hydroxylated α-quartz SiO2(0001) (9.7 geminal silanols/nm²), etch step (*O)SiF3 + CH3F(g) → *OCH3 + SiF4(g) (CH3F breaking the last Si-O back bond; once the site has reacted with 1 HF), cell area 1.44 nm²; transition-state theory on HSE06-D3(BJ)//r2SCAN+rVV10 (remark: r2SCAN+rVV10 missed its lab check on barriers; other bonds change too); base-10 logarithm of the reaction rate in s⁻¹ per unoccupied site, starting from the gaseous reactant at 1 Torr and 25 °C: -67.4; base-10 logarithm of the reaction rate in s⁻¹ per unoccupied site, starting from the gaseous reactant at 1 Torr and 250 °C: -38.0; base-10 logarithm of the reaction rate in s⁻¹ per unoccupied site, starting from the gaseous reactant at 1 Torr and 600 °C: -22.2; log10 of the rate constant in s⁻¹ for reaction from the adsorbed state at 25 °C: -63.3; log10 of the rate constant in s⁻¹ for reaction from the adsorbed state at 250 °C: -31.9; log10 of the rate constant in s⁻¹ for reaction from the adsorbed state at 600 °C: -15.1